First-principles data

## hexagonal La2O3 (P-3m1), oxygen–hafnium complex (O_i–Hf_La), charge 0, spin 1/2, about Cs symmetry, nucleus: La with 7 O at 2.37 to 2.72 Å, 2.42 Å from the atom with the most spin
DD-PBE0 on HSE06 geometries results
remark: this charge is never the stable one; the isotropic part lacks core polarization
isotropic ¹³⁹La hyperfine coupling a: 62.5 MHz
axial ¹³⁹La hyperfine coupling b (A∥ = a + 2b): 21.4 MHz

## reaction MoO2(acac)2* → MoO2(CH3C(O)CHC(CH2)O)(acac)* + H* on Mo(321) precovered with 5.4 Al per nm², 1.67 nm² cell, acac: acetylacetonate
RPBE//rev-vdW-DF2 results
activation barrier from the adsorbed reactant: 0.20 eV
energy of the transition state relative to the gas-phase reactant: -2.54 eV

## rhombohedral Bi2Se3, germanium replacing selenium, on the 6c site with 3 Bi neighbours at a mean 2.85 Å
r2SCAN+rVV10 results
remark: this charge state isn't settled
local moment on the Ge atom (charge +3, in its PAW sphere): 0.05 μB
local moment on the Ge atom (charge -1, in its PAW sphere): 0.18 μB

## (100) surface of Si0.5Ge0.5, reconstructed p(2×2) with buckled dimers and initially bare, after adsorbing 9.8 O per square nanometre, removal of one surface atom as SiO(g), 1.23 nm² cell
HSE06//r2SCAN+rVV10 results
remark: not checked against measurements; a rebuilt layer, which a real surface needn't reach; an upper bound; one random arrangement of the alloy
removal energy (at the easiest site found, with any ligands taken from the surface): 4.46 eV

## first transition state in the aqueous oxidation of the Si-Ge bond of Si(OH)-Ge at a corner of a ten-atom cage cut from silicon and capped with H, as on a (111) face, with Si elsewhere (a cluster model of SiGe) by HO2⁻, 3 further explicit waters, etchant at 1 mol/L, multistep oxidation; at this point: Si-O forms
B3LYP-D4/C-PCM results
Si-Ge distance (bond to the leaving group): 2.433 Å
magnitude of the imaginary frequency: 71 cm-1
Si-O distance (forming bond): 2.567 Å
angle between the forming bond and the bond to the leaving group: 173 degrees

## amorphous oxide of In and Ga in the atomic ratio 1:5, O atom (bonded to 3 Ga; 3.48 Å from the defect) (the higher in coupling of 2 such) at an O vacancy (charge +2; the missing O was bonded to 3 Ga; nearest metals Ga at 2.2 Å, Ga at 2.6 Å, Ga at 2.9 Å, Ga at 3.1 Å and Ga at 3.1 Å)
HSE06 on r2SCAN geometries results
remark: such values missed their lab check; a learned potential made the glass
quadrupole coupling C_Q of ¹⁷O: 6.58 MHz

## cubic Y2O3, cobalt replacing yttrium, charge +2, spin 3, on the Y site with 6 O at a mean 2.28 Å, about C1 symmetry, nucleus: O with 3 Y at 2.25 to 2.35 Å, 2.85 Å from the atom with the most spin
DD-PBE0 on HSE06 geometries results
remark: a lower, rearranged state exists
isotropic ¹⁷O hyperfine coupling a: -6.80 MHz
axial ¹⁷O hyperfine coupling b (A∥ = a + 2b): -20.7 MHz
quadrupole coupling eQVzz/h of ¹⁷O: -14.9 MHz
net spin on the atom (in its Voronoi cell): 0.828 electrons

## amorphous In-Ga-Zn oxide (In:Ga:Zn = 3:1:1), O atom (bonded to 3 In and 1 Zn at 2.07 to 2.32 Å), defect-free, quenched sample 7
LAK on r2SCAN geometries results
remark: such values missed their lab check; a learned potential made the glass
quadrupole coupling C_Q of ¹⁷O: 2.27 MHz

## extra O atom at an interstitial site near the amorphous SiO2/amorphous InGaZnO4 interface, 5.1 Å into the amorphous InGaZnO4 from interface 1, bonded to 1 O at charge +2, bonded to 1 Ga + 1 In + 1 Zn at charge 0
TASK results
remark: one site in one model; includes a wider rearrangement of the stack; the defect moves or rebonds away from this site; not converged with the cell's size; its depth differs with its charge; the same calculation in HSE06 missed its lab check
effective correlation energy U (charge +1): -0.89 eV

## gas-phase abstraction by CH3 from Nb(N(CH3)2)5, giving Nb(CH3NCH2)(N(CH3)2)4 + CH4
transition-state theory with Eckart tunneling on ωB97M-V//ωB97X-D3(BJ) results
remark: not checked against measurements
log10 of the rate constant in cm³ molecule⁻¹ s⁻¹ (100 °C, high-pressure limit): -17.1
log10 of the rate constant in cm³ molecule⁻¹ s⁻¹ (200 °C, high-pressure limit): -16.3
log10 of the rate constant in cm³ molecule⁻¹ s⁻¹ (300 °C, high-pressure limit): -15.8
log10 of the rate constant in cm³ molecule⁻¹ s⁻¹ (400 °C, high-pressure limit): -15.3

## amorphous In-Ga-Zn oxide (In:Ga:Zn = 5:1:6), Zn atom (neighbours O at 1.95, 1.97 and 1.98 Å; H at 1.66 Å; nearest metal Zn at 2.92 Å; 1.66 Å from the defect) at an O vacancy holding two H (charge +2; as one H on metal and a hydroxyl; the missing O was bonded to 1 In and 2 Zn; nearest metals Zn at 1.9 Å, Zn at 2.0 Å, In at 2.2 Å, Zn at 2.7 Å and Zn at 3.1 Å)
LAK ΔSCF on r2SCAN geometries results
remark: not checked against measurements; a learned potential made the glass; without the cell's charged background, about 0.2 eV higher per unit of positive charge
core-level Zn 2p binding-energy shift (relative to its element's mean in the defect-free film): 0.06 eV

## hydroxylated monoclinic HfO2(-111), with 2.3 terminal OH and 2.3 bridging OH per nm², N atom (in C6H18N3Sn; bonded to 2 C and Sn, and to Hf of the surface; one of 2 alike) of the adsorbed product of the step O-H* + Sn(NMe2)4 → O-Sn(NMe2)3* + HNMe2, coverage 0.76 per nm²
HSE06 ΔSCF on r2SCAN+rVV10 geometries results
remark: not checked against measurements; the product may have lower forms
core-level N 1s binding-energy shift (relative to N bonded to 2 C and Sn in gaseous Sn(NMe2)4): 0.12 eV

## amorphous oxide of In and Zn in the atomic ratio 2:1, O atom (bonded to 4 In; 3.21 Å from the defect) at two interstitial H from a split H2 (charge 0; as one H on metal and a hydroxyl; the metals nearest to either H are Zn at 1.7 Å, In at 2.1 Å, In at 2.6 Å, In at 2.8 Å and In at 2.9 Å)
HSE06 on r2SCAN geometries results
remark: such values missed their lab check; a learned potential made the glass; the sign means little, as η is near 1
quadrupole coupling C_Q of ¹⁷O: -1.94 MHz

## amorphous mixed oxide of indium, gallium and zinc in the atomic proportions 4:1:1, 12 Ga atoms, defect-free, quenched sample 6
r2SCAN with semicore states results
remark: such values missed their lab check; a learned potential made the glass
mean size of the quadrupole coupling C_Q of ⁷¹Ga (over all): 19.3 MHz
mean size of the quadrupole coupling C_Q of ⁷¹Ga (over the 9 bonded to 4 O): 20.2 MHz
mean size of the quadrupole coupling C_Q of ⁷¹Ga (over the 3 bonded to 5 O): 16.6 MHz

## bond-switching model of amorphous SiO2 at normal density, reaction Si-O + HBr → Si-Br + H-O of one molecule with one Si-O bond, at one 1.61 Å bond picked as typical, with the attacked Si bonded to 4 O, and the leaving O to 2 Si at an angle of 146° to the bond
r2SCAN+rVV10 results
remark: this method missed its lab check on reaction energies; the glass is a bond-switching model; the attacked bond doesn't fully break
free energy of reaction (each gas at 1 bar, 25 °C): 2.07 eV
free energy of reaction (each gas at 1 bar, 400 °C): 2.66 eV
free energy of reaction (each gas at 1 bar, 900 °C): 3.42 eV

## a-Al2O3/a-In3GaZn2O8 stack, Ti on In's site with added H (charge +2; 1.9 Å into the amorphous In3GaZn2O8 from the interface; nearest its centre are O at 1.9 Å, H at 2.0 Å and Ti at 2.0 Å) in a stack
PBEsol on HSE06 geometries results
remark: atoms' shifts narrowly missed their lab check; one small model of the interface
initial-state O 1s binding-energy shift caused by the defect (one atom 3.0 Å from the defect's centre): 0.65 eV
initial-state O 1s binding-energy shift caused by the defect (one atom 3.1 Å from the defect's centre): 0.37 eV
initial-state O 1s binding-energy shift caused by the defect (one atom 3.2 Å from the defect's centre): 0.40 eV
initial-state Al 2p binding-energy shift caused by the defect (one atom 3.5 Å from the defect's centre): 0.49 eV
initial-state O 1s binding-energy shift caused by the defect (one atom 3.9 Å from the defect's centre): 0.76 eV
initial-state Zn 2p binding-energy shift caused by the defect (one atom 4.4 Å from the defect's centre): 0.30 eV

## substitutional Au on the W site in amorphous Ru46W28N26, mean over sites
r2SCAN meta-GGA results
remark: not checked against measurements; a learned potential made the glass; only 2 sites gave a value
substitution energy (against bulk Au and bulk W): 2.05 eV

## third intermediate in the aqueous oxidation of the Ge-Si bond of Ge(OH)3-SiH3 (a cluster model of SiGe) by H2O2 with HCl, 3 further explicit waters, etchant at 1 mol/L, its parts already together, multistep oxidation; at this point: with the bond broken and nothing in its place
B3LYP-D4/C-PCM results
Ge-Si distance (bond to the leaving group): 5.571 Å

## gaseous Mg(NH2)(NHtBu), name: amido(tert-butylamido)magnesium
binary-encounter-Bethe (BEB) theory on G0W0 levels//ωB97X-D3(BJ) results
remark: this method missed its lab check
peak total electron-impact ionization cross section: 20.6 Å²

## amorphous mixed oxide of indium, gallium and zinc in the atomic proportions 1:1:2, In atom (bonded to 5 O; to 6 O without the defect; 2.62 Å from the defect) at two interstitial H from a split H2 (charge 0; as one H on metal and a hydroxyl; the metals nearest to either H are Zn at 1.6 Å, Zn at 2.5 Å, In at 2.6 Å, In at 2.6 Å and In at 2.8 Å)
LAK on r2SCAN geometries results
remark: such values missed their lab check, which had only other elements; a learned potential made the glass
quadrupole coupling C_Q of ¹¹⁵In: -175 MHz

## Ni2Al3 (P-3m1), N at a vacancy of Ni near Ni on Al's site, replacing one 1a Al atom
RPBE + defect scattering theory results
remark: not checked against measurements
residual resistivity in the dilute limit (averaged over directions): 36.9 μΩ cm per at.%

## zinc-blende GaAs (F-43m), B on Ga's site next to a vacancy of Ga, charge -2, spin 1/2, about Cs symmetry
r2SCAN on HSE06 geometries results
net spin on all the As atoms: 0.88 electrons
net spin on all the B atoms: 0.01 electrons
net spin on all the Ga atoms: 0.12 electrons

## β-phase Ga2O3 (010) facet with a hydroxyl layer of 5.8 terminally bound and 5.8 bridge-bonded OH per nm², surface Ga atom (bonded to 5 O, and to O of the adsorbate; 1.8 Å below the adsorbate-free surface's top heavy atom) beside the adsorbed product of the step O-GaMe2* + N2O → O-GaMe(OMe)* + N2 (earlier: GaMe3 binds at O-H and loses Me as CH4), coverage 0.73 per nm²
HSE06 ΔSCF on r2SCAN+rVV10 geometries results
remark: its lab check passed, but had no case like this; its calibration, in a metal, may not carry over; the product may have lower forms
core-level Ga 2p3/2 binding energy (from the vacuum level of the adsorbate-free surface, calibrated to one measured line): 1122.51 eV

## amorphous oxide of In and Ga in the atomic ratio 1:2, In atom (with a share of the trapped electrons; neighbours O at 2.12, 2.19 and 2.28 Å; H at 2.18 Å; nearest metal In at 2.87 Å; 2.06 Å from the defect) at an O vacancy holding one H (charge -1; as H on metal; the missing O was bonded to 1 In and 2 Ga; nearest metals Ga at 1.8 Å, In at 2.1 Å, Ga at 2.4 Å, In at 3.0 Å and Ga at 3.6 Å)
r2SCAN meta-GGA results
remark: not checked against measurements; a learned potential made the glass; it may ionize in a larger cell; metals trap two of the electrons, and in HSE06 such forms are almost never as stable as charge +1; without the cell's charged background, about 0.2 eV higher per unit of positive charge; with the core hole its sign may differ
initial-state In 1s binding-energy shift (relative to its element's mean in the defect-free film): 0.03 eV
initial-state In 1s binding-energy shift (relative to the same atom without the defect): -0.20 eV

## Al(CH3)2I adsorbed on Al-terminated D023-ZrAl3(110)
detailed balance with unit sticking on optB88-vdW//rev-vdW-DF2 results
remark: the same calculation in rev-vdW-DF2 missed its lab check on binding energies; some starts fell apart, so it may be short-lived
log10 of the desorption rate constant in s⁻¹ (200 °C): 3.6
log10 of the desorption rate constant in s⁻¹ (300 °C): 6.1
log10 of the desorption rate constant in s⁻¹ (400 °C): 7.8

## AlN(10-10) with one NH2 adsorbed at each top-layer Al site and one H at each top-layer N site, C atom (bonded to 3 H and Al; C-Al 1.95 Å) of intact adsorbed AlMe2Cl, coverage 1.08 per nm²
PBEsol ΔSCF on r2SCAN+rVV10 geometries results
remark: its lab check passed, but had no case like this
core-level C 1s binding energy (from the vacuum level of the adsorbate-free surface, calibrated to one measured line): 287.47 eV

## amorphous oxide of Ga and Zn in the atomic ratio 1:2, O atom (neighbours Zn at 1.89 Å (which has 4 O), Zn at 1.92 Å (4 O), Zn at 2.00 Å (4 O), Zn at 2.13 Å (3 O); 3.31 Å from the defect) at an O vacancy (charge 0; the missing O was bonded to 1 Ga and 2 Zn; nearest metals Zn at 1.6 Å, Zn at 1.6 Å, Ga at 1.6 Å, Zn at 3.3 Å and Zn at 3.4 Å)
r2SCAN with half a core hole results
remark: such values missed their lab check; a learned potential made the glass
shift of the onset of the O K-edge absorption (relative to the same atom without the defect): 0.29 eV
shift of the centroid of the O K-edge absorption (relative to the same atom without the defect): 0.12 eV

## diffusion of the pair of substitutional Mo and a vacancy on Ni sites along the Σ5 (310)[001] symmetric tilt grain boundary in CsCl-type NiAl
RPBE results
remark: not checked against measurements; a lower path may exist
migration barrier (along [001]): 2.12 eV

## HF-assisted aqueous peroxyacetic acid oxidation of Si-H in the SiH2(SiH3)-H model cluster of silicon, 3 further explicit waters, etchant at 1 mol/L, its parts already together, an alternative to the lowest path found, multistep oxidation
LC-ωPBE-D3(BJ)/SMD//B3LYP-D4 results
remark: this method missed its lab check
Gibbs energy barrier at 25 °C (largest rise from the reactants or any minimum reached first): 154.2 kJ/mol

## Mg substituting for Si at the (113) twin boundary in C54 TiSi2, most stable site, one solute atom per 0.72 nm², with a the shortest axis and c the longest
r2SCAN meta-GGA results
shortest Mg-Si distance from the solute: 2.77 Å
shortest Mg-Ti distance from the solute: 2.87 Å
Bader charge of the Mg solute: 1.56 e
Voronoi volume of the Mg solute: 16.6 Å³

## TiO2:Zn,W (rutile, 1 Zn_Ti + 1 W_Ti in 16 f.u.), lowest arrangement found, stress-free, space group Fmm2, the ideal rutile cell's axes a ≤ b
DFT-LDA results
remark: the same calculation in PBEsol on the r2SCAN+rVV10 structure missed its lab check
optical permittivity along a: 7.28
optical permittivity along b: 7.28
optical permittivity along c: 8.40

## clean InN(10-10), reaction GeH4(g) → GeH3* + H* (dissociative adsorption; GeH3 goes to the In atom and H to the N atom) at two bonded surface atoms (bare In and bare N), 1.61 nm² cell
r2SCAN+rVV10 results
remark: not checked against measurements
adsorption energy before reaction (negative if bound): -0.44 eV
reaction energy (from the separated reactants to the product): -2.57 eV